{"formula": "Sc2Te2Se", "sg": "Fddd, #70", "xc": "r²SCAN+rVV10", "magnetization M [μB/atom]": 0.00}
{"formula": "CaOs2B2", "sg": "Fddd, #70", "xc": "r²SCAN", "magnetization M [μB/atom]": 0.00}